intermetallic Ba3Sr2Ca (space group Cmmm, no. 65) | r2SCAN | states at the Fermi level: 1.04 per eV per atom
intermetallic Ce3Mg2Pt3Ga (space group Amm2, no. 38) | r2SCAN | mean Bader basin volume (Ce): 21.3 Å³ | mean Bader basin volume (Mg): 7.5 Å³ | mean Bader basin volume (Pt): 33.6 Å³ | mean Bader basin volume (Ga): 18.6 Å³